DFT-PBEsol gives BaYNO (Pca21) (remark: doubtful) a hole mass (harmonic mean over directions) of 1.210 m_e.
r2SCAN+rVV10 gives CoSb2O3Br2 (P-1) (remark: not the ground state; doubtful) a hole mass (harmonic mean over directions) of 1.998 m_e.
DFT-HSE06 predicts that Li2SiSe3 (Cmc21) (remark: doubtful) has a hole mass (harmonic mean over directions) of 0.534 m_e.
r2SCAN+rVV10 gives Ca2AlTaO6 (P21/c) (remark: doubtful) a hole mass (harmonic mean over directions) of 3.600 m_e.
DFT-PBEsol predicts that Mg2CdS2Se (Cmc21) has a hole mass (harmonic mean over directions) of 0.666 m_e, a shear modulus (Hill average) of 16.49 GPa, a Young's modulus (Hill average) of 45.00 GPa, a Poisson's ratio (Hill average) of 0.364 and a longitudinal speed of sound in a polycrystal of 4.723 km/s.
DFT-r2SCAN predicts that Cs4BeP2 (R-3m) has a hole mass (harmonic mean over directions) of 1.304 m_e.
r2SCAN+D3(BJ) predicts that H3OBr (R3m) has a hole mass (harmonic mean over directions) of 1.336 m_e.
MGGAC predicts that CdZn5Se4S2 (P31m) has a hole mass (harmonic mean over directions) of 0.446 m_e.
DFT (LDA) predicts that CaTl2Br4 (C2/m) has a hole mass (harmonic mean over directions) of 1.269 m_e.
DFT-r2SCAN gives CaZn3Ta4N4O8 (P-42m) a hole mass (harmonic mean over directions) of 0.407 m_e.
DFT-PBEsol predicts that SrCaAuO2Cl (P2/m) has a hole mass (harmonic mean over directions) of 4.544 m_e, a shear modulus (Hill average) of 20.36 GPa, a Young's modulus (Hill average) of 54.66 GPa, a highest zone-centre vibration of the computed cell of 602.9 cm⁻¹, an energy of mixing from Ca2AuO2Cl and Sr2AuO2Cl in the R-3m structure of 7.729 meV/atom and a Poisson's ratio (Hill average) of 0.343.
DFT-PBEsol predicts that Mg2Ga2AlVS6Se2 (Cm) (remark: doubtful: the gap is so narrow that the bands may be inverted) has a hole mass (harmonic mean over directions) of 1.714 m_e.
DFT (LDA) predicts that an ultrathin sheet of WMo2S6 (Cm) (4 layers thick) has a hole mass (harmonic mean over directions) of 0.824 m_e.
GAM gives Ba2GeTe4 (P21/m) a hole mass (harmonic mean over directions) of 0.417 m_e.
DFT-PBEsol gives Cs2SnHg2Te4 (C2/m) (remark: doubtful: the gap is so narrow that the bands may be inverted) a hole mass (harmonic mean over directions) of 0.750 m_e.
DFT-r2SCAN predicts that Cs2KIrH6 (Fm-3m) (remark: doubtful) has a hole mass (harmonic mean over directions) of 8.143 m_e.